At the HSE06 on r2SCAN geometries level, F substituting for N at a mixed (a+c) threading dislocation in Ga1 N1 (space group No. 186) (slip vector 1/3⟨11-23⟩, slip plane (1-100), line sense [0001], minimum-energy core found, single defect in a cell 10.4 Å long along the line) (remark: the same calculation in r2SCAN missed its lab check in Si; may not be converged with the cell's size; the clean core glided as it trapped holes) shows an E_b to the dislocation (E_b > 0 attractive), E_F − E_VBM = 1 eV of 2.62 eV and an E_b to the dislocation (E_b > 0 attractive), E_F − E_VBM = 2.79 eV of 4.60 eV.
According to rev-vdW-DF2, the reaction AlH(N(CH3)2)* → Al(N(CH3)2)* + H* on Al-terminated D023-ZrAl3(110) (remark: this method missed its lab check) has a transition-state energy relative to the adsorbed reactant of 0.66 eV.
According to LAK on r2SCAN geometries, an O atom (bonded to 1 Ga and 3 Zn; 2.76 Å from the defect) at an O vacancy with one H 2.8 Å away (charge -1; as H on metal; the missing O was bonded to 1 Ga and 2 Zn; the metals nearest to the vacant site are Zn at 1.5 Å, Ga at 1.6 Å, Zn at 1.9 Å, Zn at 3.2 Å and Zn at 3.5 Å) in amorphous gallium zinc oxide with an atomic Ga:Zn ratio of 1:5 (remark: such values missed their lab check; a learned potential made the glass; metals trap two of the electrons, and in HSE06 such forms are almost never as stable as charge +1) has a nuclear quadrupole coupling constant C_Q of ¹⁷O of -4.38 MHz.
According to r2SCAN meta-GGA, an In atom (bonded to 5 O; to 6 O without the defect; 2.36 Å from the defect) at an O vacancy (charge 0; the missing O was bonded to 2 In and 2 Zn; nearest metals In at 1.3 Å, Zn at 2.1 Å, In at 2.4 Å, Zn at 3.1 Å and Zn at 3.1 Å) in amorphous indium gallium zinc oxide with an atomic ratio of In:Ga:Zn = 2:1:3 (remark: not checked against measurements; a learned potential made the glass; with the core hole its sign may differ) has an initial-state indium 1s core-electron binding energy minus its mean value in the film without defects of 0.04 eV and an initial-state indium 1s core-electron binding energy minus that of the same atom without the defect of 0.35 eV.
According to LAK on r2SCAN geometries, an O atom (bonded to 3 Ga at 1.87 to 1.89 Å) in amorphous indium gallium oxide with an atomic In:Ga ratio of 1:5 (pristine structure from quench run 3) (remark: such values missed their lab check; a learned potential made the glass) has a nuclear quadrupole coupling constant C_Q of ¹⁷O of 5.77 MHz.
According to transition-state theory on PBEsol with r2SCAN+rVV10's prefactor, a single Hf adatom at a B step (with a triangular microfacet) of Al(111) (remark: the same calculation in r2SCAN+rVV10 missed its lab check on barriers; the adatom is metastable, as it's lower once it enters or rearranges the surface) has a per-path rate constant for adatom hopping on the terrace at 25 °C of 5.3e+08 s⁻¹, a per-path rate constant for adatom hopping on the terrace at 100 °C of 2.7e+09 s⁻¹, a per-path rate constant for adatom hopping on the terrace at 250 °C of 1.8e+10 s⁻¹ and a per-path rate constant for adatom hopping on the terrace at 400 °C of 5e+10 s⁻¹.
According to r2SCAN+rVV10 on rescaled rev-vdW-DF2 geometries, interstitial N in the Ru(10-11) subsurface (N coverage of 1.5 atoms/nm², most favorable site at most 2.15 Å beneath the surface) (remark: the same calculation in rev-vdW-DF2 missed its lab check on pure metals) has an energy change on absorbing one nitrogen atom from NH3 gas, leaving 3/2 H2 in the gas phase (negative if energy is released) of 1.89 eV and an energy referenced to nitrogen adsorbed on the surface of 2.19 eV.
According to r2SCAN meta-GGA, a defect pair of an yttrium dopant on a zirconium site and an oxygen vacancy in O4 Si1 Zr1 (space group No. 141) (charge -1, atom: O with 1 Si at 1.61 Å, 1 Zr at 2.20 Å and 1 Y at 2.24 Å, 2.2 Å from the defect) (remark: the vacancy's electrons may be shared out unevenly) has a ground-state q_Bader(O) of -1.50 e and a Δq_Bader(O) relative to the pristine bulk of -0.02 e.
According to DD-PBE0 on HSE06 geometries, a technetium dopant on an aluminum site in Al1 N1 (charge +2, spin 1, about C3v symmetry, nucleus: Tc with 4 N at 1.89 to 1.94 Å, part of the defect and with the most spin) (remark: transition-metal guests' couplings missed their lab check; the orbital term is left out, and may be large) has an isotropic ⁹⁹Tc hyperfine coupling a of -280 MHz and a technetium-99 anisotropic hyperfine coupling b (A∥ = a + 2b) of 25.6 MHz.
According to r2SCAN on HSE06 geometries, a tungsten dopant on a gallium site in As1 Ga1 (q = 0, S = 1/2, near-D2d symmetry) (remark: the ground state is unsure) has a sum of As atomic spin populations of 0.06 electrons, a sum of Ga atomic spin populations of 0.15 electrons and a sum of W atomic spin populations of 0.79 electrons.
At the HSE06 hybrid DFT level, interstitial zirconium (Zr_i) diffusion in beta-SiC (path: the lowest for long-range travel, charge +2) (remark: a change of spin could lower the barrier; not checked against measurements) shows a migration barrier of 1.75 eV.
At the HSE06 hybrid DFT level, Ga at the As site near the interface of pseudomorphic Al0.25Ga0.75As on a GaAs(001) substrate (distance from interface 1 into GaAs = 0.9 Å, 4 bonds to Ga) (remark: one site in one model; one charge is only metastable; not converged with the cell's size; this method missed its lab check) shows an E_t − E_v (+2/+1), GaAs of -0.24 eV, a (+2/+1) charge transition level below the CBM of GaAs of 1.48 eV, an E_t − E_v (+2/+1), Al0.25Ga0.75As of -0.10 eV and a (+2/+1) charge transition level below the CBM of Al0.25Ga0.75As of 1.67 eV.
According to r2SCAN-D4/SMD//B3LYP-D4, acid hydrolysis of the Sn–O bond in the SnO cluster model Sn(OH)-OSnOH by aqueous H3O⁺ (hydrolysis reaction, 3 additional explicit waters, etchant concentration 1 mol/L) (remark: this method missed its lab check; no saddle was found, so a constrained structure stands in for it; includes the metal's uptake of water; the metal may hold too few waters; forms with a further bridge, which can be much lower, were left out) has a Gibbs energy of the transition state relative to the separated reactants (Sn-O forms and Sn-O breaks, 25 °C) of -77.8 kJ/mol.
According to HSE06+D3(BJ), an O vacancy near the interface of amorphous SiO2 on monolayer MoS2 (within a-SiO2, 3.2 Å beyond interface 2, first shell of 2 Si) (remark: one site in one model; one charge is only metastable; not converged with the cell's size; this method missed its lab check; includes rebonding) has a configuration-coordinate difference ΔQ between the +2 and +1 charge states of 16.4 amu^½ Å.
At the PBEsol on rescaled r2SCAN geometries level, an isolated [10-10] nanowire with a diameter of 0.64 nm, made of Al3 Pd2 (space group No. 164) (15-atom Al9Pd6 repeat unit) (remark: not checked against measurements; partly reconstructed from the ideal cut) shows a formation energy per atom relative to the parent bulk crystal at 0 K of 1.041 eV per atom and a (E − E_bulk)/A at 0 K (A the nominal surface area) of 1.70 J/m2.
According to DD-r2SCAN, an oxygen vacancy in θ-Al2O3 (space group No. 12) (O site in a shell of 3 Al, mean radius 1.79 Å, charge states +1 and 0 with net moments of 1 μB and 0 μB respectively, the +1 state being metastable) (remark: one charge is never the lowest (negative U); such values missed their lab check) has a spectral width of the emission at T = 0 K (e⁻ capture, initial q = +1) of 0.74 eV and a photoluminescence linewidth at 0 K for recombination of a valence-band hole with the defect in charge state 0 of 0.74 eV.